Simulation summary

A sheet of Sn5S9Se (+1% biaxial strain in its plane) was studied in DFT (r2SCAN) (remark: doubtful), where its ionization energy equals 6.77 eV.